crystal, system, method, remark, lower bound on log10(r_uptake on Cu(111) / r_uptake on HfO₂) at 150 °C, lower bound on log10(r_uptake on Cu(111) / r_uptake on HfO₂) at 250 °C, lower bound on log10(r_uptake on Cu(111) / r_uptake on HfO₂) at 350 °C, upper limit of log10(R_Cu(111)/R_HfO₂) for uptake at 150 °C, upper limit of log10(R_Cu(111)/R_HfO₂) for uptake at 250 °C, upper limit of log10(R_Cu(111)/R_HfO₂) for uptake at 350 °C
bare Cu(111) vs. a-HfO₂ (6.7 OH/nm²), "initial uptake of HfCl4 after the inhibitor 3-hexyne (100 Pa; a full layer wherever it stays), precursor partial pressure 10 Pa", transition-state theory on rev-vdW-DF2//r²SCAN+rVV10 (no better than guessing on published processes), "this method missed its lab check on sticking probabilities; first steps on ideal surfaces, not a film's selectivity; one patch of a glass that a learned potential made; the limits are for a further step that takes 1 s or no time; this approach missed its lab check on selectivity; uptake on Cu(111) is rough; uptake on HfO2 may be too high", -8.8, -13.7, -11.1, 0.0, -2.5, -0.1